Simulation summary

formula & symmetry & functional & remark & ΔH$_f$ [eV per atom] \\
\hline
ordered Hf$_{2.5}$Zr$_{0.5}$GaN & #8 & PBE & doubtful: it includes the strain energy of another functional's geometry & -1.00 \\